Simulation summary

Q: What does PBEsol give for SrAlSi (space group P-6m2, No. 187)?
A: The basal-plane ρλ is 16.29 10⁻¹⁶ Ω m² and the ρ0λ along c is 24.84 10⁻¹⁶ Ω m².

Task: estimate the PBEsol result for ScC2 (space group P6/mmm, No. 191) (on the lattice of ScB2).
Answer: basal-plane ρλ 4.814 10⁻¹⁶ Ω m² and ρ0λ along c 9.190 10⁻¹⁶ Ω m²

Task: estimate the r2SCAN result for B2 MgAg (space group Pm-3m, No. 221) (+1.5% biaxial strain in the (001) plane).
Answer: basal-plane ρλ 9.184 10⁻¹⁶ Ω m², ρ0λ along c 9.297 10⁻¹⁶ Ω m² and elastic strain energy 1.110 meV per atom

Task: estimate the PBEsol result for MoSi2-type Ti2Pd (space group I4/mmm) (+0.75% biaxial strain in the (001) plane).
Answer: basal-plane ρλ 10.12 10⁻¹⁶ Ω m², ρ0λ along c 14.29 10⁻¹⁶ Ω m², elastic strain energy 1.002 meV per atom and average of the two in-plane principal stresses (tension taken as positive) 1.458 GPa